Simulation summary

Compound & Method & Result \\
\hline
P4mm BaTiO3(100) on Pn-3m Cu2O(110) & r2SCAN+rVV10 with HSE06 band edges & valence band step from Cu$_2$O to BaTiO$_3$ -2.33 eV; conduction band step from Cu$_2$O to BaTiO$_3$ -0.99 eV \\
aluminum phosphide (110) with a Ge$_2$ON$_2$(110) overlayer & r2SCAN+rVV10 with HSE06 band edges & valence band step from AlP to Ge$_2$ON$_2$ -1.69 eV; conduction band step from AlP to Ge$_2$ON$_2$ 0.50 eV \\
F-43m BeTe(100) on F-43m GaSb(110) & r2SCAN+rVV10 with HSE06 band edges & valence band step from GaSb to BeTe -1.10 eV; conduction band step from GaSb to BeTe 0.67 eV \\
zinc diarsenide (100) with an indium(I) iodide (010) overlayer & r2SCAN+rVV10 with HSE06 band edges & valence band step from ZnAs$_2$ to InI -0.44 eV; conduction band step from ZnAs$_2$ to InI 0.09 eV \\